Computed values

Q: What does r2SCAN+rVV10 give for a surface Hf atom (bonded to 6 O and H; 1.4 Å below the adsorbate-free surface's top heavy atom) beside intact adsorbed SiH2(NHtBu)2 on clean m-HfO2(-111) (0.76 nm⁻² coverage) (remark: at best metastable, as a reacted form is lower)?
A: The d_min(Hf–O) is 2.03 Å, the largest bonded Hf–O distance is 2.21 Å and the bond length d(Hf-H) is 2.06 Å.